crystal	space group	method	elastic constant (C44) [GPa]	elastic constant (C55) [GPa]	elastic constant (C66) [GPa]
orthorhombic tungsten diphosphide	Cmc2₁	r²SCAN	165	162	136
orthorhombic Ge₅Sc₂	Pmmn	r²SCAN	59.1	64.5	83.6